First-principles data

| crystal | case | functional | remark | C_Q (e²qQ/h) of ⁶⁷Zn [MHz] | quadrupole asymmetry parameter η |
|---|---|---|---|---|---|
| amorphous phase of InGaZnO₄ (3 K/ps quench) | Zn atom (bonded to 4 O at 1.91 to 2.01 Å) (the lower in coupling of 2 such), undefected host, quenched structure no. 8 | r²SCAN | such values missed their lab check; a learned potential made the glass | -18.2 | 0.76 |